First-principles data

1. c-boron phosphide(110) slab, film thickness 20.9 Å: rSCAN (remark: doubtful: it includes the strain energy of another functional's geometry) surface energy 2.10 J/m²